Q: What does ωB97M-V//ωB97X-D3(BJ) give for the gas-phase ion-pair process e⁻ + SiCl(OH)3 → SiCl(OH)2⁺ + OH⁻ + e⁻ (remark: not checked against measurements)?
A: The 0 K thermochemical limit for the reaction is 11.12 eV.

Task: estimate the r2SCAN-D4//ωB97X-D3(BJ) result for the gas-phase ion-pair formation e⁻ + α-terpinene → C7H9⁻ (SMILES CC1=CC=[C]CC1) + iPr⁺ + e⁻ (parent molecule: 1-isopropyl-4-methyl-1,3-cyclohexadiene) (remark: not checked against measurements).
Answer: 0 K thermochemical limit for the reaction 10.50 eV

Task: estimate the CCSD(T)//ωB97X-D3(BJ) result for dissociative electron capture by gaseous CHF2I to give CHF2 + I⁻ (remark: not checked against measurements).
Answer: 0 K thermochemical limit for the reaction -0.74 eV

Q: What does PBE0-D3(BJ)//ωB97X-D3(BJ) give for the gas-phase dissociative electron attachment e⁻ + Nb(NtBu) → Nb⁻ + NtBu (remark: not checked against measurements; an atom's spin-orbit lowering may be too small)?
A: The 0 K thermochemical limit for the reaction is 4.60 eV.

Task: estimate the B2GP-PLYP-D3(BJ)//ωB97X-D3(BJ) result for the gas-phase dissociative ionization e⁻ + GeH2(tBu) → GeH2⁺ (as loosely held pieces) + tBu + 2 e⁻ (remark: not checked against measurements).
Answer: 0 K thermochemical limit for the reaction 10.61 eV

Task: estimate the r2SCAN-D4//ωB97X-D3(BJ) result for dissociative electron capture by gaseous GeCl3(NSi2H6) to give GeCl2(NSi2H6) + Cl⁻ (remark: not checked against measurements).
Answer: 0 K thermochemical limit for the reaction 0.22 eV

Task: estimate the B2GP-PLYP-D3(BJ)//ωB97X-D3(BJ) result for the gas-phase dissociative ionization e⁻ + 1-C4F8 → C2F5 + C2F3⁺ + 2 e⁻ (parent molecule: octafluoro-1-butene) (remark: this method's mean absolute error is over its lab check's limit; a ground state's spin is unsure).
Answer: 0 K thermochemical limit for the reaction 14.44 eV

Q: What does PBE0-D3(BJ)//ωB97X-D3(BJ) give for the gas-phase dissociative ionization e⁻ + BMe2(NHtBu) → BMe(NHtBu) + CH3⁺ + 2 e⁻ (remark: not checked against measurements)?
A: The 0 K thermochemical limit for the reaction is 14.14 eV.

Task: estimate the r2SCAN-D4//ωB97X-D3(BJ) result for the gas-phase dissociative ionization e⁻ + SiF2(NHtBu) → SiF2⁺ + NHtBu + 2 e⁻ (remark: not checked against measurements).
Answer: 0 K thermochemical limit for the reaction 12.93 eV

Q: What does r2SCAN-D4//ωB97X-D3(BJ) give for electron-impact cracking of CHF2CH2 gas to CHF2⁺ + CH2 + 2e⁻ (parent molecule: 2,2-difluoroethyl radical) (remark: not checked against measurements)?
A: The 0 K thermochemical limit for the reaction is 12.98 eV.

Task: estimate the PBE0-D3(BJ)//ωB97X-D3(BJ) result for the gas-phase dissociative ionization e⁻ + SiF(OEt) → Si(OEt)⁺ + F + 2 e⁻ (remark: not checked against measurements).
Answer: 0 K thermochemical limit for the reaction 12.51 eV

Q: What does r2SCAN-D4//ωB97X-D3(BJ) give for the gas-phase dissociative electron attachment e⁻ + YEtCl2 → YEtCl⁻ + Cl (remark: not checked against measurements)?
A: The 0 K thermochemical limit for the reaction is 4.58 eV.

Q: What does r2SCAN-D4//ωB97X-D3(BJ) give for the gas-phase dissociative ionization e⁻ + MoO2Br → MoOBr + O⁺ + 2 e⁻ (remark: not checked against measurements)?
A: The 0 K thermochemical limit for the reaction is 20.16 eV.

Task: estimate the r2SCAN-D4//ωB97X-D3(BJ) result for the gas-phase ion-pair formation e⁻ + SnH(OMe) → Sn(OMe)⁺ + H⁻ + e⁻ (remark: not checked against measurements).
Answer: 0 K thermochemical limit for the reaction 8.41 eV

Task: estimate the r2SCAN-D4//ωB97X-D3(BJ) result for the gas-phase dissociative electron attachment e⁻ + nPr → CH3CH2CH⁻ + H (parent molecule: propyl radical) (remark: not checked against measurements).
Answer: 0 K thermochemical limit for the reaction 4.06 eV

Q: What does ωB97M-V//ωB97X-D3(BJ) give for the gas-phase DI channel e⁻ + GeCl3(NCO) → 2e⁻ + GeCl2(NCO)⁺ + Cl (remark: not checked against measurements)?
A: The 0 K thermochemical limit for the reaction is 12.18 eV.

Task: estimate the B2GP-PLYP-D3(BJ)//ωB97X-D3(BJ) result for the gas-phase dissociative electron attachment e⁻ + Sn(OMe)2 → Sn(OMe) + OCH3⁻ (remark: not checked against measurements).
Answer: 0 K thermochemical limit for the reaction 2.07 eV

Task: estimate the PBE0-D3(BJ)//ωB97X-D3(BJ) result for the gas-phase ion-pair formation e⁻ + BF3(NH3) → BF2(NH3)⁺ + F⁻ + e⁻ (remark: not checked against measurements; a structure keeps a stray imaginary mode).
Answer: 0 K thermochemical limit for the reaction 9.36 eV

Q: What does r2SCAN-D4//ωB97X-D3(BJ) give for the gas-phase dissociative electron attachment e⁻ + HiPr-fmd → CH3CHNCHNHCH(CH3)2 + CH3⁻ (parent molecule: N,N'-diisopropylformamidine) (remark: not checked against measurements)?
A: The 0 K thermochemical limit for the reaction is 2.95 eV.

Q: What does B2GP-PLYP-D3(BJ)//ωB97X-D3(BJ) give for the gas-phase ion-pair process e⁻ + CHF2CH2 → CHF2⁺ + CH2⁻ + e⁻ (parent molecule: 2,2-difluoroethyl radical) (remark: not checked against measurements)?
A: The 0 K thermochemical limit for the reaction is 12.47 eV.

Q: What does r2SCAN-D4//ωB97X-D3(BJ) give for the gas-phase dissociative electron attachment e⁻ + MgH(OMe) → Mg(OMe)⁻ + H (remark: not checked against measurements)?
A: The 0 K thermochemical limit for the reaction is 1.75 eV.

Q: What does B2GP-PLYP-D3(BJ)//ωB97X-D3(BJ) give for the gas-phase DEA reaction PH2Br + e⁻ → PH2⁻ + Br (remark: not checked against measurements)?
A: The 0 K thermochemical limit for the reaction is 1.54 eV.

Task: estimate the r2SCAN-D4//ωB97X-D3(BJ) result for the gas-phase DI channel e⁻ + CI4 → 2e⁻ + CI3⁺ + I.
Answer: 0 K thermochemical limit for the reaction 8.76 eV

Q: What does PBE0-D3(BJ)//ωB97X-D3(BJ) give for the gas-phase dissociative ionization e⁻ + GaMe2(OH) → GaMe2⁺ + OH + 2 e⁻ (remark: not checked against measurements)?
A: The 0 K thermochemical limit for the reaction is 10.42 eV.

Task: estimate the PBE0-D3(BJ)//ωB97X-D3(BJ) result for the gas-phase dissociative electron attachment e⁻ + CoCl(CO)2 → Co(CO)2 + Cl⁻ (remark: not checked against measurements; the double hybrid and the other functionals disagree).
Answer: 0 K thermochemical limit for the reaction 0.39 eV

Task: estimate the CCSD(T)//ωB97X-D3(BJ) result for dissociative ionization of gaseous TiCl3(NH3) by electron impact to give TiCl3 + NH3⁺ + 2 e⁻ (remark: not checked against measurements; some of this molecule's thresholds have a large triples correction).
Answer: 0 K thermochemical limit for the reaction 11.44 eV

Task: estimate the r2SCAN-D4//ωB97X-D3(BJ) result for the gas-phase ion-pair formation e⁻ + AlCp → Al⁺ + Cp⁻ + e⁻ (remark: not checked against measurements).
Answer: 0 K thermochemical limit for the reaction 8.37 eV

Task: estimate the CCSD(T)//ωB97X-D3(BJ) result for electron-impact ion-pair formation from gas-phase WO2H2 giving WO2H⁺ and H⁻ (remark: not checked against measurements; some of this molecule's thresholds have a large triples correction).
Answer: 0 K thermochemical limit for the reaction 11.59 eV

Q: What does r2SCAN-D4//ωB97X-D3(BJ) give for dissociative electron capture by gaseous SiH(NSi2H6) to give Si(NSi2H6) + H⁻ (remark: not checked against measurements)?
A: The 0 K thermochemical limit for the reaction is 2.37 eV.

Task: estimate the PBE0-D3(BJ)//ωB97X-D3(BJ) result for the gas-phase dissociative ionization e⁻ + AlMe3(NH3) → AlMe3⁺ + NH3 + 2 e⁻ (remark: not checked against measurements).
Answer: 0 K thermochemical limit for the reaction 9.74 eV

Task: estimate the r2SCAN-D4//ωB97X-D3(BJ) result for the gas-phase DI channel e⁻ + SnCl2 → 2e⁻ + SnCl⁺ + Cl (remark: not checked against measurements).
Answer: 0 K thermochemical limit for the reaction 11.21 eV

Q: What does B2GP-PLYP-D3(BJ)//ωB97X-D3(BJ) give for the gas-phase DI channel e⁻ + IrO2F → 2e⁻ + IrOF⁺ + O (remark: not checked against measurements; spin-contaminated)?
A: The 0 K thermochemical limit for the reaction is 15.36 eV.